DFT results

At the GGA-PBEsol level, CuGaSe2 in I-42m shows a stiffness matrix element C44 of 2.84 GPa and a νH of 0.336.

According to PET-OMat-S (machine-learned potential), Zr2Ti2VN5 in I4mm, #107 has a stiffness matrix element C44 of 104.2 GPa, a νH of 0.270, a longitudinal sound velocity vl (polycrystalline) of 8.232 km s⁻¹, a transverse acoustic velocity vT in polycrystalline form of 4.619 km s⁻¹ and a θD from the mean sound velocity of 695.5 K.

At the MACE-MPA-0 (machine-learned potential) level, Ta3Ru4Al in P4/mmm, #123 shows a stiffness matrix element C44 of 80.90 GPa, a νH of 0.384, a longitudinal sound velocity vl (polycrystalline) of 4.927 km s⁻¹, a transverse acoustic velocity vT in polycrystalline form of 2.136 km s⁻¹ and a θD from the mean sound velocity of 289.5 K.

At the SevenNet-0 (machine-learned potential) level, KRuTeO6 in P312 (remark: not the ground state) shows a stiffness matrix element C44 of 11.96 GPa, a νH of 0.317, a longitudinal sound velocity vl (polycrystalline) of 4.106 km s⁻¹, a transverse acoustic velocity vT in polycrystalline form of 2.127 km s⁻¹ and a θD from the mean sound velocity of 280.4 K.

At the PET-OMat-S (machine-learned potential) level, CoNiCu3Al5 in P4mm, #99 shows a stiffness matrix element C44 of 96.39 GPa and a νH of 0.330.

According to MACE-MPA-0 (machine-learned potential), Hf5CuZn4 in P4/mmm has a stiffness matrix element C44 of 81.86 GPa, a νH of 0.310, a longitudinal sound velocity vl (polycrystalline) of 3.907 km s⁻¹, a transverse acoustic velocity vT in polycrystalline form of 2.050 km s⁻¹ and a θD from the mean sound velocity of 262.0 K.

At the PET-OMAD-S (machine-learned potential) level, Ba2Sr2Se3Te in I4/mmm shows a stiffness matrix element C44 of 14.60 GPa, a maximum phonon frequency at Γ (simulation cell) of 150.9 cm^-1, an alloy formation enthalpy from the I4/mmm parent compounds Ba4Se3Te and Sr4Se3Te of 36.66 meV/atom, a νH of 0.265, a longitudinal sound velocity vl (polycrystalline) of 3.731 km s⁻¹ and a transverse acoustic velocity vT in polycrystalline form of 2.109 km s⁻¹.

According to MACE-MPA-0 (machine-learned potential), BaIrNiZn in R3m, #160 has a stiffness matrix element C44 of 8.13 GPa and a νH of 0.352.

According to EAM (force field), Fe13Co2Pt in P4/mmm, #123 has a stiffness matrix element C44 of 126.0 GPa and a νH of 0.313.

According to PET-OMAD-S (machine-learned potential), Sc2SbTe in P4/mmm, #123 has a stiffness matrix element C44 of 24.23 GPa, a νH of 0.266, a longitudinal sound velocity vl (polycrystalline) of 4.599 km s⁻¹, a transverse acoustic velocity vT in polycrystalline form of 2.595 km s⁻¹ and a θD from the mean sound velocity of 296.4 K.

According to EAM (force field), CoAg4Cu3 in P3m1, #156 has a stiffness matrix element C44 of 30.92 GPa and a νH of 0.364.

At the r²SCAN level, Ba3NbFe2O9 in P-3m1, #164 (remark: doubtful) shows a stiffness matrix element C44 of 65.30 GPa and a νH of 0.298.

At the GGA-PBEsol level, MgScRhPt in F-43m, #216 shows a stiffness matrix element C44 of 75.57 GPa and a νH of 0.373.

According to PET-MAD-S 1.6 (machine-learned potential), Y2PtTe in R-3m, #166 has a stiffness matrix element C44 of 30.40 GPa, a νH of 0.324, a longitudinal sound velocity vl (polycrystalline) of 3.593 km s⁻¹, a transverse acoustic velocity vT in polycrystalline form of 1.833 km s⁻¹ and a θD from the mean sound velocity of 202.8 K.

According to PET-OMat-S (machine-learned potential), ZrMo2N3 in P63/mcm has a stiffness matrix element C44 of 208.5 GPa and a νH of 0.271.

At the GGA-PBEsol level, HfZr3NbN5 in I4mm, #107 shows a stiffness matrix element C44 of 117.8 GPa, a νH of 0.262, a longitudinal sound velocity vl (polycrystalline) of 7.457 km s⁻¹, a transverse acoustic velocity vT in polycrystalline form of 4.238 km s⁻¹ and a θD from the mean sound velocity of 622.1 K.